| Crystal | Case | Theory | Remark | Result |
|---|---|---|---|---|
| the reaction SiH2I2* → SiHI2* + H* on Co/Si-terminated CoSi(100) precovered with 8.5 Cl per nm² | 1.17 nm² cell | harmonic transition-state theory on optB88-vdW//rev-vdW-DF2 | the same calculation in rev-vdW-DF2 missed its lab check on clean surfaces' barriers; the layer rearranges into a higher form than its reference, and a lower one may exist | log10 of the reactive uptake coefficient at 300 °C, excluding site blocking by the layer -18.8 |
| O2* → 2 O* on dmpd-precovered Ru(10-15) (1.2 dmpd nm⁻²) | 1.69 nm² cell, dmpd: 2,4-dimethylpentadienyl | harmonic transition-state theory on RPBE//rev-vdW-DF2 | any barrier to entering the layer is left out | log10 of the reactive uptake coefficient at 300 °C, excluding site blocking by the layer 0.0 |
| dissociation of adsorbed BH3 into adsorbed BH2 and H on F-precovered Ir(211) (14.6 F atoms per nm²) | supercell area of 1.09 nm² | harmonic transition-state theory on RPBE//rev-vdW-DF2 | the layer has a lower arrangement that the search missed; the barrier may be far too high, as the path may not begin at the reactant's lowest pose; the saddle has no imaginary mode on a rigid slab; the layer rearranges into a higher form than its reference, and a lower one may exist; any barrier to entering the layer is left out; the saddle is mainly another motion than the bond's breaking | log10 of the reactive uptake coefficient at 300 °C, excluding site blocking by the layer -0.7 |
| the reaction CH3CH(CH3)OH* → CH3CH(CH2)OH* + H* on Rh(111) precovered with 1.9 (Cp) per nm² | 1.57 nm² cell | harmonic transition-state theory on r2SCAN+rVV10//rev-vdW-DF2 | the same calculation in rev-vdW-DF2 missed its lab check on clean surfaces' barriers; any barrier to entering the layer is left out; the slab's lower magnetic state isn't used; may be too fast, as any rise to the separated fragments isn't counted | log10 of the reactive uptake coefficient at 300 °C, excluding site blocking by the layer -1.4 |
| dissociation of adsorbed MoO2Br2 into adsorbed MoO2Br and Br on B-precovered Mo(110) (23.2 B atoms per nm²) | supercell area of 1.12 nm² | harmonic transition-state theory on rev-vdW-DF2 | this method missed its lab check on clean surfaces' barriers; the saddle has no imaginary mode on a rigid slab; may be too fast, as any rise to the separated fragments isn't counted | log10 of the reaction probability per gas-surface collision at 300 °C 0.0 |